First-principles data

With r²SCAN+D3(BJ), we obtain for triclinic C10H10AuN2Te8 (P-1) a formation energy per atom of 0.2 eV atom⁻¹.

Calculations on Bi2Si3Se9 (P63/m) with rev-vdW-DF2 yield a formation energy per atom of -0.2 eV atom⁻¹.

Calculations on tetragonal Cu4SrP3 (P4/mmm) with BLYP yield a formation energy per atom of -0.3 eV atom⁻¹.

With r²SCAN+D3(BJ), we obtain for hexagonal SbSeBr (P6_3mc) a formation energy per atom of -0.5 eV atom⁻¹.

Calculations on CuMoO4 (Cmcm) with optB88-vdW (remark: doubtful: it includes the strain energy of another functional's geometry) yield a formation energy per atom of -1.6 eV atom⁻¹. Measurements on CuMoO4 (P-1) find a formation enthalpy of -225 kcal/mol, or -1.63 eV/atom (298 K).

With DFT (r2SCAN), we obtain for Ga8As3Sb5 (R3m) a formation energy per atom of -0.3 eV atom⁻¹.

Calculations on monoclinic ordered Mg0.25Zn0.5Hg0.25S0.25Te0.75 (Pm) with PET-OMat-S (machine-learned potential) yield a formation energy per atom of -0.5 eV atom⁻¹.

With hybrid DFT (HSE06), we obtain for orthorhombic Ag2GeS2Te (Imm2) a formation energy per atom of -0.3 eV atom⁻¹.

Calculations on hexagonal RuTi6TeSe (P-62m) with r²SCAN+SOC yield a formation energy per atom of -0.6 eV atom⁻¹.

Calculations on tetragonal ordered GaP0.4As0.2Sb0.4 (I-4m2) with DFT (r2SCAN) yield a formation energy per atom of -0.3 eV atom⁻¹.

Calculations on orthorhombic GaIn5P5As (Pmm2) with DFT (r2SCAN) yield a formation energy per atom of -0.4 eV atom⁻¹.

With DFT (PBEsol), we obtain for trigonal NiCo2Mo3Si3 (P3m1) a formation energy per atom of 0.0 eV atom⁻¹.

With rev-vdW-DF2, we obtain for trigonal Sn2As2Se5 (P-3m1) a formation energy per atom of -0.3 eV atom⁻¹.

With PET-MAD-S 1.6 (machine-learned potential), we obtain for In2AlTe4 (I-4) (remark: doubtful: it relaxed to a cell whose proportions differ from the given one's by over 8%) a formation energy per atom of -0.4 eV atom⁻¹.

With optPBE-vdW, we obtain for tetragonal Ru4ReV5 (P4/mmm) a formation energy per atom of -0.3 eV atom⁻¹.

With r²SCAN+rVV10, we obtain for trigonal Ga2Cr2Se5 (P-3m1) a formation energy per atom of -0.7 eV atom⁻¹.

Calculations on orthorhombic Ti3SiGe (Cmcm) with optB88-vdW (remark: doubtful: it includes the strain energy of another functional's geometry) yield a formation energy per atom of -0.4 eV atom⁻¹.

Calculations on V3Mo2Cr4 (P-3m1) with DFT (r2SCAN) yield a formation energy per atom of 0.1 eV atom⁻¹.

Calculations on monoclinic ordered Al0.5Ga0.5Te (Cm) with PET-OMAD-S+D3(BJ) (machine-learned potential) yield a formation energy per atom of -0.2 eV atom⁻¹.

With SevenNet-0 (machine-learned potential), we obtain for monoclinic AuPtF4 (C2/m) a formation energy per atom of -1.0 eV atom⁻¹.

With DFT (PBEsol), we obtain for tetragonal BiPd6Te2 (I4mm) a formation energy per atom of -0.3 eV atom⁻¹.

With rev-vdW-DF2, we obtain for WAsBi (I4/mmm) a formation energy per atom of 0.1 eV atom⁻¹.

With SevenNet-0 (machine-learned potential), we obtain for tetragonal Pb5Cu (P4/mmm) a formation energy per atom of 0.1 eV atom⁻¹.

With hybrid DFT (HSE06), we obtain for monoclinic ordered Zn0.75Hg0.25S0.25Se0.75 (Pm) a formation energy per atom of -0.7 eV atom⁻¹.